[SevenNet-l3i5+D3(BJ) (machine-learned potential)] barium titanium fluoride (BaTiF6) in Cmme, No. 67, keeping the BaZrF6 lattice (remark: without LO-TO splitting): highest phonon wavenumber at q = 0 (without LO–TO splitting) = 536 1/cm
[r2SCAN meta-GGA] Cs2TiF4Cl2 in C2/m, at 1 GPa (remark: without LO-TO splitting): highest phonon wavenumber at q = 0 (without LO–TO splitting) = 590 1/cm
[vdW-DF-cx] WSe3 in Pm-3m, +1.6% biaxial strain in the (001) plane (remark: doubtful: the k-mesh, or the interpolation on it, may be too coarse; without LO-TO splitting): highest phonon wavenumber at q = 0 (without LO–TO splitting) = 248 1/cm
[PET-MAD-S 1.6 (machine-learned potential)] lithium calcium phosphide (LiCaP) in P4/nmm, No. 129 (remark: without LO-TO splitting): highest phonon wavenumber at q = 0 (without LO–TO splitting) = 426 1/cm
[r2SCAN meta-GGA] AlB2N3 in Imm2, No. 44 (remark: without LO-TO splitting): highest phonon wavenumber at q = 0 (without LO–TO splitting) = 956 1/cm
[DFT-LDA] 1T-SnSe2 in P-3m1, No. 164, +3% uniaxial strain parallel to [11-20] (remark: without LO-TO splitting): highest phonon wavenumber at q = 0 (without LO–TO splitting) = 238 1/cm
[HSE06 hybrid DFT] calcium rhodium arsenide (Ca2Rh3As) in R-3m, No. 166, (0001) biaxial strain, ε = +1% (remark: without LO-TO splitting): highest phonon wavenumber at q = 0 (without LO–TO splitting) = 260 1/cm
[DFT (PBEsol)] W2V2CN3 in Pm, No. 6 (remark: without LO-TO splitting): highest phonon wavenumber at q = 0 (without LO–TO splitting) = 702 1/cm